Crystal	Space group	Case	Method	Remark	Result
Mg2Cd2Se3Te	R3m	As substituting for Te, 1 in 4	r²SCAN+D4	doubtful: the moment doesn't fit the electron count, so bands are partly filled on this k-mesh	total magnetization of the cell 0.556 Bohr magnetons; maximum local spin moment 0.172 Bohr magnetons
orthorhombic BeZn₃O₄ (beryllium zinc oxide)	#31	Ag-on-Zn substitution (site 1 of 2), 1 in every 12 substituted	DFT-r2SCAN	-	total magnetization of the cell 1 Bohr magnetons; maximum local spin moment 0.325 Bohr magnetons
Gd2NCl3	Pbcn	neutral N vacancy, 24-atom cell	DFT-r2SCAN	doubtful	total magnetization of the cell 56.85 Bohr magnetons; maximum local spin moment 6.867 Bohr magnetons
monoclinic Y₂C₃N₆	#12	Ag-on-Y substitution, 1 in every 6 substituted	AM05	doubtful	total magnetization of the cell 0.431 Bohr magnetons; maximum local spin moment 0.084 Bohr magnetons
ferroelectric NbLiO₃	-	Fe-on-Li substitution, 1 in every 8 substituted	DFT-r2SCAN	-	total magnetization of the cell 3 Bohr magnetons; maximum local spin moment 3.536 Bohr magnetons
wurtzite SiC	-	H-on-Si substitution, 1 in every 24 substituted	DFT-PBEsol	-	total magnetization of the cell 1 Bohr magnetons; maximum local spin moment 0.300 Bohr magnetons
YFBr₂	-	neutral Br vacancy in a sheet, cell size N_atoms = 36	BEEF-vdW	-	total magnetization of the cell 1 Bohr magnetons; maximum local spin moment 0.344 Bohr magnetons
rhombohedral FeBiO₃	#161	Nb-on-Bi substitution, 1 in every 8 substituted	DFT-PBEsol	doubtful: the moment doesn't fit the electron count, so bands are partly filled on this k-mesh	total magnetization of the cell 0.727 Bohr magnetons; maximum local spin moment 3.499 Bohr magnetons
Al2TeSe	P3m1	Zn substituting for Al (site 2 of 4), 1 in 16	mTASK	doubtful: the moment doesn't fit the electron count, so bands are partly filled on this k-mesh	total magnetization of the cell 0.784 Bohr magnetons; maximum local spin moment 0.054 Bohr magnetons
monoclinic Zn₄Cd₂Be₆Te₁₁Br	#8	near pair	DFT-PBEsol	doubtful	total magnetization of the cell 0.222 Bohr magnetons; maximum local spin moment 0.045 Bohr magnetons; pair binding energy (negative = bound) -0.487 eV
monoclinic Li₃TaO₄ (lithium tantalum oxide)	#13	P-on-O substitution (5-fold site), 1 in every 16 substituted	OFR2	doubtful	total magnetization of the cell 1 Bohr magnetons
orthorhombic ordered In₀.₂Ga₀.₆Al₀.₂N	#44	neutral In vacancy, cell size N_atoms = 50	TM	-	total magnetization of the cell 3.002 Bohr magnetons; maximum local spin moment 0.486 Bohr magnetons
monoclinic K₂PbHfSe₄ (potassium lead hafnium selenide)	#10	Ta-on-Hf substitution, 1 in every 4 substituted	r²SCAN+rVV10	-	total magnetization of the cell 1 Bohr magnetons; maximum local spin moment 0.613 Bohr magnetons
rhombohedral Ba₃NiO₄ (barium nickel oxide)	#167	P-on-O substitution (next to 6 Ba), 1 in every 16 substituted	DFT-PBEsol	-	total magnetization of the cell 7 Bohr magnetons; maximum local spin moment 1.246 Bohr magnetons
monoclinic Zn₂MgS₂Se	#8	neutral Mg vacancy, cell size N_atoms = 36	DFT (LDA)	doubtful: the moment doesn't fit the electron count, so bands are partly filled on this k-mesh	total magnetization of the cell 1.465 Bohr magnetons; maximum local spin moment 0.362 Bohr magnetons
monoclinic Sr₂GeO₄	#14	P-on-O substitution (site 1 of 4), 1 in every 16 substituted	DFT-r2SCAN	-	total magnetization of the cell 1 Bohr magnetons; maximum local spin moment 0.397 Bohr magnetons